Calculated properties

HfO2 on In2O3 (both amorphous), O atom (bonded to 2 In at 2.03 to 2.21 Å and 1 Hf at 2.04 Å; 1.0 Å into the amorphous In2O3 from the interface) in a stack; r2SCAN ΔSCF on HSE06 geometries (remark: atoms' shifts narrowly missed their lab check; one small model of the interface); core-level shift (CLS) of O 1s from its mean binding energy at interior sites of the amorphous In2O3: -0.18 eV
(2×2)-O_fcc/Ir(111) at θ_O = 0.25, O atom (bonded to C, and to Ir of the surface) of intact adsorbed acetone, surface coverage 0.98 nm⁻²; PBEsol ΔSCF on r2SCAN+rVV10 geometries (remark: not checked against measurements); core-level O 1s binding-energy shift (relative to O bonded to C in gaseous acetone, after adding the adsorbate-free surface's work function): -0.14 eV
zinc oxide (ZnO), Se at the O position (SeO), charge 0, atom: O with 4 Zn at 1.98 to 1.99 Å, 5.2 Å from the defect; HSE06 ΔSCF on r2SCAN geometries (remark: such values missed their lab check); binding-energy shift of the O 1s photoemission peak from its position in the defect-free material: 0.04 eV
clean RuAl(110), O atom (bonded to C, and to Ru of the surface; one of 3 alike) of intact adsorbed Mo(CO)6, surface coverage 1.00 nm⁻²; r2SCAN ΔSCF on r2SCAN+rVV10 geometries (remark: not checked against measurements; at best metastable, as a reacted form is lower); core-level shift (CLS) of O 1s, after addition of the surface's pre-adsorption work function, with respect to O bound to C in the free hexacarbonylmolybdenum(0) molecule: -4.01 eV; initial-state part of the O 1s shift (relative to O bonded to C in gaseous hexacarbonylmolybdenum, after adding the adsorbate-free surface's work function): -1.09 eV; final-state (screening) part of the O 1s shift (relative to O bonded to C in gaseous hexacarbonylmolybdenum, after adding the adsorbate-free surface's work function): -2.92 eV
α-cristobalite SiO2(101) with 4.9 Q³ silanols/nm², O atom (in a molecule with no bond to the surface; bonded to C; accepting 2 H bonds from O) of intact adsorbed MeCHO, surface coverage 0.61 nm⁻²; PBEsol ΔSCF on r2SCAN+rVV10 geometries (remark: not checked against measurements; at best metastable, as a reacted form is lower; less sure, as electrons probably drifted into a level that the hole pulls down); core-level O 1s binding-energy shift (relative to O bonded to C in gaseous MeCHO): 0.39 eV
amorphous form of InGaZnO4, O atom (neighbours Zn at 1.95 Å (which has 5 O), In at 2.10 Å (6 O), In at 2.10 Å (5 O); H at 2.25 Å; 2.25 Å from the defect) at an O vacancy holding one H (charge -1; as H on metal; the missing O was bonded to 3 In and 1 Zn; nearest metals Zn at 1.6 Å, In at 1.9 Å, In at 2.4 Å, In at 2.4 Å and Ga at 3.5 Å); HSE06 ΔSCF on r2SCAN geometries (remark: not checked against measurements; a learned potential made the glass; metals trap two of the electrons, and in HSE06 such forms are almost never as stable as charge +1; without the cell's charged background, about 0.2 eV higher per unit of positive charge); O 1s core-level binding energy shift relative to the O average in the defect-free film: -0.95 eV
a-In–Ga–Zn–O with cation ratio In:Ga:Zn = 1:3:2, O atom (of those within 4 Å) whose 1s level changes most at an O vacancy holding two H (charge 0); HSE06 ΔSCF on r2SCAN geometries (remark: not checked against measurements; a learned potential made the glass; some sites aren't minima in HSE06; some sites include a lasting rearrangement of the glass); ΔEB(O 1s) relative to the O average in the defect-free film (mean of 6 sites): -0.18 eV; lowest of 6 site-resolved oxygen 1s binding-energy shifts, with the oxygen mean in the defect-free film taken as zero: -0.43 eV; O 1s core-level binding energy shift relative to the O average in the defect-free film (maximum over 6 sites): 0.42 eV; 1σ scatter in ΔEB(O 1s) over 6 sites: 0.31 eV
SiO2 on Si(001), O atom (bonded to 2 Si at 1.63 Å with an angle of 127°; 2.7 Å from the defect's centre; 2.9 Å into the amorphous SiO2 from the interface) at a Si dangling bond (backed by three Si, a model of the Pb1 centre) with added OH (charge 0; 0.5 Å into the amorphous SiO2 from the interface) in a stack; HSE06 ΔSCF (remark: atoms' shifts narrowly missed their lab check; one small model of the interface); EB(O 1s, with defect) − EB(O 1s, same atom without defect): 0.29 eV
a-In–Ga–Zn–O with cation ratio In:Ga:Zn = 10:1:1, O atom (of a hydroxyl; neighbours In at 2.24 Å (which has 5 O), In at 2.29 Å (6 O), In at 2.34 Å (6 O); H at 0.974 Å; 0.97 Å from the defect) at interstitial H (charge +1; as a hydroxyl; nearest metals In at 2.6 Å, In at 2.7 Å, In at 2.8 Å, Ga at 3.0 Å and In at 3.2 Å); LAK ΔSCF on r2SCAN geometries (remark: a learned potential made the glass; without the cell's charged background, about 0.2 eV higher per unit of positive charge); O 1s core-level binding energy shift relative to the O average in the defect-free film: 2.48 eV
metal-insulator-metal stack (amorphous Al2O3, W(110) electrodes, O excess of 6.2 atoms/nm²), O atom (bonded to 4 Al at 1.78 to 1.95 Å; 3.3 Å into the amorphous Al2O3 from the electrode's outer plane) in a stack; LAK ΔSCF on r2SCAN geometries (remark: atoms' shifts narrowly missed their lab check; one small model of the interface; the stack has a lower, rebuilt form; the shift's zero is unsure by a few tenths of an eV); O 1s core-electron binding energy shift (ΔCEBE), zeroed at the mean for amorphous Al2O3 lying 3 to 5.5 Å from the metal: 0.33 eV
a-In–Ga–Zn–O with cation ratio In:Ga:Zn = 3:1:2, hydroxyl's O at interstitial H (charge -1; with two electrons trapped on metals); r2SCAN ΔSCF (remark: a learned potential made the glass; without the cell's charged background, about 0.2 eV higher per unit of positive charge; most sites may ionize in a larger cell; some sites aren't minima in HSE06; some sites include a lasting rearrangement of the glass; most sites are probably less stable than at charge +1); ΔEB(O 1s) relative to the O average in the defect-free film (mean of 20 sites): 1.30 eV; lowest of 20 site-resolved oxygen 1s binding-energy shifts, with the oxygen mean in the defect-free film taken as zero: 0.42 eV; O 1s core-level binding energy shift relative to the O average in the defect-free film (maximum over 20 sites): 2.40 eV; O 1s core-level shift (CLS) from the mean O 1s binding energy of the defect-free film, averaged over the 6 sites with 2 In and 1 Zn nearest neighbours: 1.52 eV; O 1s core-level shift (CLS) from the mean O 1s binding energy of the defect-free film, averaged over the 3 sites with 1 In and 1 Ga nearest neighbours: 1.43 eV
a-In–Ga–Zn–O with cation ratio In:Ga:Zn = 4:1:1, O atom (neighbours Ga at 1.81 Å (which has 4 O), In at 2.13 Å (6 O), In at 2.18 Å (4 O); 2.62 Å from the defect) at an O vacancy holding one H (charge +1; as H on metal; the missing O was bonded to 3 In and 1 Ga; nearest metals In at 2.1 Å, Ga at 2.2 Å, In at 2.3 Å, In at 2.7 Å and Zn at 3.0 Å); r2SCAN ΔSCF (remark: not checked against measurements; a learned potential made the glass; without the cell's charged background, about 0.2 eV higher per unit of positive charge); O 1s core-level binding energy shift relative to the O average in the defect-free film: 0.06 eV
a-In–Ga–Zn–O with cation ratio In:Ga:Zn = 2:1:3, O atom (of those within 4 Å) whose 1s level changes most at an O vacancy (charge +2); LAK ΔSCF on r2SCAN geometries (remark: not checked against measurements; a learned potential made the glass; without the cell's charged background, about 0.2 eV higher per unit of positive charge; some sites include a lasting rearrangement of the glass); ΔEB(O 1s) relative to the O average in the defect-free film (mean of 8 sites): 0.33 eV; lowest of 8 site-resolved oxygen 1s binding-energy shifts, with the oxygen mean in the defect-free film taken as zero: -0.30 eV; O 1s core-level binding energy shift relative to the O average in the defect-free film (maximum over 8 sites): 1.22 eV
pristine (010) facet of Pnma NiSi (smallest lattice constant b), O atom (bonded to Mo, and to Si of the surface; one of 2 alike) of intact adsorbed MoO2Cl2, surface coverage 0.89 nm⁻²; r2SCAN ΔSCF on r2SCAN+rVV10 geometries (remark: not checked against measurements; the thin slab distorts; the surface is metastable, as it has a lower form); O 1s core-electron binding energy shift (ΔCEBE) relative to O bound to Mo in an isolated MoO2Cl2 molecule once the adsorbate-free substrate's work function is added: -3.66 eV; initial-state component of the O 1s binding energy shift with respect to O bound to Mo in gaseous MoO2Cl2, vacuum-referenced by adding the adsorbate-free surface's work function: -1.16 eV; core-hole screening part of the O 1s CLS relative to O bonded to Mo in an isolated MoO2Cl2 molecule, with the pre-adsorption surface work function added to the binding energy: -2.50 eV
a-In–Ga–Zn–O with cation ratio In:Ga:Zn = 2:1:1, O atom (neighbours In at 2.05 Å (which has 5 O), In at 2.15 Å (5 O), Zn at 2.20 Å (4 O), In at 2.23 Å (6 O); 2.61 Å from the defect) at interstitial H (charge -1; as H on metal; nearest metals Zn at 1.7 Å, In at 1.9 Å, In at 2.6 Å, Zn at 2.7 Å and In at 3.0 Å); LAK ΔSCF on r2SCAN geometries (remark: not checked against measurements; a learned potential made the glass; usually not the lowest form at this charge; without the cell's charged background, about 0.2 eV higher per unit of positive charge); O 1s core-level binding energy shift relative to the O average in the defect-free film: -0.49 eV
monoclinic HfO2(001) on amorphous SiO2, O atom (bonded to 1 Si at 1.67 Å and 1 Hf at 1.92 Å with an angle of 137°; bonded to the added Hf; 2.4 Å into the amorphous SiO2 from the interface) at interstitial Hf (charge -2; 1.1 Å into the amorphous SiO2 from the interface) in a stack; PBEsol ΔSCF on HSE06 geometries (remark: atoms' shifts narrowly missed their lab check; one small model of the interface; includes a wider rearrangement of the stack; atoms move off their sites; includes this model's interface dipole); O 1s binding energy shift with respect to the average peak position within the monoclinic HfO2 without the defect: -1.41 eV; initial-state binding-energy shift ΔE_init of O 1s w.r.t. the interior average of pristine monoclinic-phase HfO2: -1.75 eV; final-state component of the O 1s CLS vs. the mean line in the interior of pristine m-HfO2: 0.34 eV
Al2O3 on SiO2 (both amorphous), O atom (bonded to 1 Si at 1.73 Å and 2 Al at 1.83 to 1.85 Å; 4.2 Å from the defect's centre; 1.3 Å into the amorphous Al2O3 from the interface) at an O vacancy with added H (charge -1; 1.2 Å into the amorphous Al2O3 from the interface) in a stack; r2SCAN ΔSCF on HSE06 geometries (remark: atoms' shifts narrowly missed their lab check; one small model of the interface; atoms move off their sites); EB(O 1s, with defect) − EB(O 1s, same atom without defect): -0.96 eV
amorphous ZrO2 on amorphous Al2O3, O atom (bonded to 3 Zr at 2.09 to 2.20 Å; 3.2 Å from the defect's centre; 2.5 Å into the amorphous ZrO2 from the interface) at an O vacancy (charge +2; 0.3 Å into the amorphous Al2O3 from the interface) in a stack; HSE06 ΔSCF (remark: atoms' shifts narrowly missed their lab check; one small model of the interface; includes a wider rearrangement of the stack; atoms move off their sites; the defect has rebonded away from its first site; not converged with the cell's size); EB(O 1s, with defect) − EB(O 1s, same atom without defect): 0.94 eV
a-In–Ga–Zn–O with cation ratio In:Ga:Zn = 1:4:1, O atom (neighbours Ga at 1.87 Å (which has 4 O), Ga at 1.95 Å (4 O), Ga at 2.14 Å (5 O), Ga at 2.30 Å (6 O); 3.93 Å from the defect) at an O vacancy holding one H (charge +1; as H on metal; the missing O was bonded to 1 In and 2 Ga; nearest metals Ga at 1.9 Å, In at 2.5 Å, Ga at 2.9 Å, Ga at 2.9 Å and Ga at 3.3 Å); r2SCAN ΔSCF (remark: not checked against measurements; a learned potential made the glass; without the cell's charged background, about 0.2 eV higher per unit of positive charge); O 1s core-level binding energy shift relative to the O average in the defect-free film: 0.22 eV
Al2O3 layer on the (0001) surface of Al0.25Ga0.75N, O atom (bonded to 3 Ga at 1.92 to 2.23 Å and 1 Al at 1.94 Å; 0.1 Å from the defect's centre; 1.4 Å into the Al0.25Ga0.75N from the interface at the Ga face (0001) of Al0.25Ga0.75N) at an N vacancy (charge +3; 1.5 Å into the Al0.25Ga0.75N from the interface at the Ga face (0001) of Al0.25Ga0.75N) in a stack; PBEsol ΔSCF on HSE06 geometries (remark: atoms' shifts narrowly missed their lab check; one small model of the interface; the glass has partly ordered; includes a wider rearrangement of the stack; atoms move off their sites; not converged with the cell's size); EB(O 1s, with defect) − EB(O 1s, same atom without defect): 1.72 eV; O 1s initial-state shift referenced to the same atom without the defect: 2.50 eV
HfSiO4/Si(001) stack, O atom (bonded to 2 Si at 1.64 to 1.66 Å with an angle of 141°; 4.2 Å from the defect's centre; 0.1 Å into the Si from the interface) at a Si dangling bond (backed by three Si) (charge -1; 0.3 Å into the Si from the interface) in a stack; HSE06 ΔSCF (remark: atoms' shifts narrowly missed their lab check; one small model of the interface); EB(O 1s, with defect) − EB(O 1s, same atom without defect): -0.34 eV
TiN(001)/amorphous HfO2/TiN(001) with an excess of 5.2 O atoms nm⁻², O atom (bonded to 1 H at 0.97 Å, 1 Ti at 2.00 Å and 1 Hf at 2.39 Å; bonded to the added H; 2.1 Å into the amorphous HfO2 from the electrode's outer plane) at interstitial H (2.4 Å into the amorphous HfO2 from the electrode's outer plane) in a stack; LAK ΔSCF on r2SCAN geometries (remark: atoms' shifts narrowly missed their lab check; one small model of the interface; the stack has a lower, rebuilt form; the shift's zero is unsure by a few tenths of an eV); shift in the oxygen 1s core-electron binding energy from its mean between 3 and 5.5 Å from the metal in defect-free amorphous HfO2: 1.29 eV
amorphous In-Ga-Zn oxide (In:Ga:Zn = 5:1:3), O atom (neighbours Zn at 1.98 Å (which has 4 O), In at 2.08 Å (5 O), In at 2.12 Å (5 O)), defect-free, quenched sample 4; LAK ΔSCF on r2SCAN geometries (remark: not checked against measurements; a learned potential made the glass); O 1s core-level binding energy shift relative to the O average in the defect-free film: -0.66 eV
a-In–Ga–Zn–O with cation ratio In:Ga:Zn = 5:1:6, O atom (of a hydroxyl; neighbours In at 2.13 Å (which has 5 O), In at 2.21 Å (5 O), In at 2.47 Å (6 O); H at 1.006 Å; 1.01 Å from the defect) at an O vacancy holding two H (charge +2; as one H on metal and a hydroxyl; the missing O was bonded to 3 In; nearest metals In at 2.0 Å, In at 2.3 Å, In at 2.6 Å, In at 2.9 Å and In at 3.3 Å); HSE06 ΔSCF on r2SCAN geometries (remark: a learned potential made the glass; without the cell's charged background, about 0.2 eV higher per unit of positive charge); O 1s core-level binding energy shift relative to the O average in the defect-free film: 1.75 eV
bare (001) surface of C54-TiSi2, O atom (bonded to C, and to Si and Ti of the surface) of intact adsorbed acetic acid, surface coverage 0.64 nm⁻²; RPBE ΔSCF on r2SCAN+rVV10 geometries (remark: not checked against measurements; the thin slab distorts; the surface is metastable, as it has a lower form); O 1s core-electron binding energy shift (ΔCEBE) relative to O bound to C in an isolated AcOH molecule once the adsorbate-free substrate's work function is added: -2.42 eV
amorphous InGaO_x (In/Ga = 3/1), O atom (of a hydroxyl; neighbours In at 2.18 Å (which has 6 O), In at 2.23 Å (6 O), In at 2.30 Å (5 O); H at 0.994 Å; 0.99 Å from the defect) at interstitial H (charge -1; as a hydroxyl; nearest metals In at 2.7 Å, In at 2.7 Å, In at 2.7 Å, In at 2.8 Å and In at 2.9 Å); LAK ΔSCF on r2SCAN geometries (remark: a learned potential made the glass; it may ionize in a larger cell; metals trap two of the electrons, and in HSE06 such forms are almost never as stable as charge +1; without the cell's charged background, about 0.2 eV higher per unit of positive charge); O 1s core-level binding energy shift relative to the O average in the defect-free film: 0.94 eV
orthorhombic Hf0.5Zr0.5O2 film between (001)-oriented tungsten electrodes, with 6.0 extra oxygen atoms per square nanometer, O atom (bonded to 2 W at 2.10 to 2.23 Å and 2 Hf at 2.19 to 2.40 Å; 1.6 Å into the orthorhombic Hf0.5Zr0.5O2 from the electrode's outer plane that the polarization points away from) in a stack; r2SCAN ΔSCF (remark: atoms' shifts narrowly missed their lab check; one small model of the interface; the stack has a lower, rebuilt form; the shift's zero is unsure by a few tenths of an eV); O 1s binding energy minus its mean in orthorhombic Hf0.5Zr0.5O2 at a distance of 3 to 5.5 Å from the metal: -0.54 eV
orthorhombic Hf0.5Zr0.5O2(100) on amorphous SiO2, O atom (bonded to 1 Si at 1.62 Å and 1 Zr at 2.06 Å with an angle of 120°; 2.5 Å from the defect's centre; 0.5 Å into the amorphous SiO2 from the interface) at an O vacancy (charge 0; 1.8 Å into the orthorhombic Hf0.5Zr0.5O2 from the interface) in a stack; HSE06 ΔSCF (remark: atoms' shifts narrowly missed their lab check; one small model of the interface; the alloy is an ordered stand-in; includes this model's interface dipole); core-level O 1s binding-energy shift (relative to the mean line inside the orthorhombic Hf0.5Zr0.5O2 without the defect): -0.57 eV
bixbyite In2O3 [Ia-3], S at the O position (SO), charge 0, atom: O with 4 In at 2.15 to 2.23 Å, 2.9 Å from the defect; HSE06 ΔSCF on r2SCAN geometries (remark: such values missed their lab check); binding-energy shift of the O 1s photoemission peak from its position in the defect-free material: -0.22 eV
a-In–Ga–Zn–O with cation ratio In:Ga:Zn = 1:3:6, O atom (neighbours Ga at 1.84 Å (which has 4 O), Zn at 1.94 Å (5 O), Zn at 2.31 Å (5 O), In at 2.34 Å (6 O)), defect-free, melt-quenched sample 1; HSE06 ΔSCF on r2SCAN geometries (remark: not checked against measurements; a learned potential made the glass); O 1s core-level binding energy shift relative to the O average in the defect-free film: -0.06 eV
TaN(001)/amorphous HfO2/TaN(001) with an excess of 4.8 O atoms nm⁻², O atom (bonded to 2 Ta at 2.16 to 2.23 Å and 2 Hf at 2.22 to 2.31 Å; 1.8 Å from the defect's centre; 1.9 Å into the amorphous HfO2 from the electrode's outer plane) at an O vacancy (2.0 Å into the amorphous HfO2 from the electrode's outer plane) in a stack; LAK ΔSCF on r2SCAN geometries (remark: atoms' shifts narrowly missed their lab check; one small model of the interface; the stack has a lower, rebuilt form; includes a wider rearrangement of the stack; atoms move off their sites; a lower structure may be missing); EB(O 1s, with defect) − EB(O 1s, same atom without defect): 0.08 eV
clean TiN(100), O atom (bonded to H and C, and to Ti of the surface) of intact adsorbed tBuCOOH, surface coverage 0.86 nm⁻²; r2SCAN ΔSCF on r2SCAN+rVV10 geometries (remark: not checked against measurements; at best metastable, as a reacted form is lower); core-level O 1s binding-energy shift (relative to O bonded to H and C in gaseous tBuCOOH, after adding the adsorbate-free surface's work function): -3.91 eV; initial-state part of the O 1s shift (relative to O bonded to H and C in gaseous tBuCOOH, after adding the adsorbate-free surface's work function): -0.98 eV; final-state (screening) part of the O 1s shift (relative to O bonded to H and C in gaseous tBuCOOH, after adding the adsorbate-free surface's work function): -2.93 eV